the gas-phase reaction GeMe3Et → GeHMe3 + C2H4 was studied in r2SCAN-D4//PBE0-D3(BJ) (remark: not checked against measurements), where its reaction enthalpy at 298 K equals 119.8 kJ/mol.